Computed values

compound & symmetry & system & theory & remark & result \\
\hline
rhombohedral PtY8Se3S4 & R-3m, No. 166 & neutral boron interstitial (B_i), 32 atoms per supercell, pure elements as reference & GGA-PBEsol & - & energy of formation 2.5 eV \\
monoclinic Ga3InCu & P21/m, No. 11 & (010) facet, film thickness 3.9 Å & HSEsol & doubtful & electron work function 4.3 eV \\
CaH2CdO2Cl2 & P3m1 & neutral Ca-on-Cd antisite, 32-atom cell, from the pure elements & r²SCAN+D4 & doubtful: it includes the strain energy of another functional's geometry & energy of formation -4.4 eV \\
YPt3As & I4mm & Ag substituting for Pt (8-fold site), 1 in 15 & GGA-PBEsol & - & DOS within ~0.4 eV of E_F 0.450 states/eV per atom \\